compound  system  method  remark  shortest projectile–atom distance in the 39.4 fs snapshot [angstrom]  shortest projectile–atom distance in the 46.9 fs snapshot [angstrom]  shortest projectile–atom distance in the 57.4 fs snapshot [angstrom]  shortest projectile–atom distance in the 99.4 fs snapshot [angstrom]  shortest projectile–atom distance in the 259.9 fs snapshot [angstrom]  shortest projectile–atom distance in the 393.4 fs snapshot [angstrom]
α-quartz SiO2(0001) with 9.7 geminal silanols per nm², after 6.3 exchanges per nm² of OH for Cl  one impact of a neutral 25 eV Ar atom, incident along the normal, on a line that passes 1.52 Å from Cl 0.7 Å above the top and 1.33 Å from O 2.2 Å below the top, slab at 0 K, depths below the host's highest atom, negative above it  r²SCAN molecular dynamics  one trajectory, not a mean  2.15  2.27  1.80  2.63  2.47  2.92